Computed values

At the LC-ωPBE-D3(BJ)/SMD//B3LYP-D4 level, the aqueous cleavage of the Si-O bond of Si(NH2)3-OSiH3 (a cluster model of silicon oxynitride) by HF2⁻ with NH4⁺ (3 further explicit waters, etchant at 1 mol/L, its parts already together, associative path) (remark: this method missed its lab check) shows a relative free energy ΔG of the adduct INT3 at 25 °C with the separated reactants as reference of -44.4 kJ mol⁻¹, a Gibbs free energy of TS4 (Si–O cleavage and H transfer) relative to the separated reactants at 25 °C of 12.2 kJ mol⁻¹ and a ΔG of the product complex vs. separated reactants (25 °C) of -30.4 kJ mol⁻¹.